With rev-vdW-DF2, we obtain for cyclo-C(C)CCC(C)CHCH_ads at the Ru(101̄5) surface (remark: this method missed its lab check) a formation energy (against CH4(g) and H2(g)) of 8.89 eV. Calculations on O at an interstitial site in amorphous InGaZnO₄ formed by cooling at 3 K/ps (at a site where it rests at charge 0 as a peroxide ion, with O bonded to Ga at 1.92 Å, In at 2.22 Å, and O bonded to Ga at 1.94 Å, In at 2.14 Å, Fermi level at the conduction band minimum, against ½O2) with HSE06 (remark: a learned potential made the glass; not checked against measurements, and a related check on crystals missed; a single hole may be bound too weakly; one site in one model) yield a formation energy (charge -1) of 0.54 eV.